compound & system & theory & remark & surface energy [J/m²] \\
\hline
(211) surface of antipolar orthorhombic (Pbca) HfO2 & long axis a, with water at a chemical potential of -1.0 eV from a free molecule's energy at 0 K, lowest termination found & r2SCAN+rVV10 & this method missed its lab check & 1.18 \\
monoclinic ZrO2 (P21/c) (110) surface & with water at a chemical potential of -1.0 eV from a free molecule's energy at 0 K, lowest termination found & r2SCAN+rVV10 & this method missed its lab check & 0.98 \\